Computed values

Formula, Symmetry, System, Method, Remark, Result, measured
rhombohedral ordered Hf0.2Ti0.8N, "R-3m, No. 166", +0.75% strain applied along the [11-20] axis, DFT (PBE), -, density of states N(E) averaged over approximately EF ± 0.2 eV 0.417 states/eV per atom; energy relative to the unstrained structure 0.698 meV atom⁻¹; uniaxial normal stress (compression negative) 3.049 GPa, -
tetragonal NbVN2, "P4/mmm, No. 123", -, SevenNet-l3i5 (machine-learned potential), -, V/N 10 Å³/atom, -
monoclinic ordered Sc0.25In0.25Al0.5N, "P2/m, No. 10", -, DFT (PBEsol), -, Voigt–Reuss–Hill shear modulus 146.6 GPa; isotropic Young's modulus in the Voigt–Reuss–Hill (VRH) scheme 360.7 GPa, -
trigonal ZrSnSe4, "P-3m1, No. 164", ε_biax = +2% in the (0001) plane, PBE+D3(BJ), doubtful: the gap is so narrow that the bands may be crossed or inverted, calculated smallest direct gap 0.902 eV, -
orthorhombic AuGaPAs, "Pmm2, No. 25", -, PET-OMat-S (machine-learned potential), -, V/N 23 Å³/atom, -
B2 thallium chloride, -, -, MS2, -, me* 0.23 m₀, "electron mass = 0.56 m_e (polaron mass, cyclotron resonance)"
trigonal Sc3InGa2N6, "P3m1, No. 156", ε_biax = -2.4% in the (0001) plane, DFT (PBEsol), doubtful: two programs disagree under PBEsol, energy relative to the unstrained structure 19.93 meV atom⁻¹, -
cubic ordered Ga0.25In0.75N, "P-43m, No. 215", -, PET-OMAD-S (machine-learned potential), -, V/N 14 Å³/atom, -